At the r2SCAN+rVV10 on rescaled r2SCAN geometries level, the bound vacancy–carbon pair in Zr (zirconium) (P6_3/mmc, no. 194) (vacancies in equilibrium, under 1 bar each of CH4 and H2, if no compound forms) (remark: not checked against measurements; a site further from the vacancy may bind it more) shows a base-10 logarithm of the solid solubility of carbon at 100 °C in atoms per matrix atom of -11.6 and a base-10 logarithm of the solid solubility of carbon at 400 °C in atoms per matrix atom of -3.7.